First-principles data

OH-terminated α-cristobalite SiO₂(101) with 4.9 single Si-OH groups per nm², gain peak (mostly the O-H stretch of OH bonded to Ir and Si) in the infrared difference spectrum (after less before, reacting groups only, field normal to the surface, 20 cm-1 line width) of the step O-H* + Ir(EtCp)(cod) → O-Ir(cod)* + EtCpH (cod = 1,5-cyclooctadiene), 1.6 nm² per periodic cell by r2SCAN+rVV10 (remark: not checked against measurements; the product may have lower forms) → integrated absorption intensity A gained per cell, as for one IR line of equal height 17 km/mol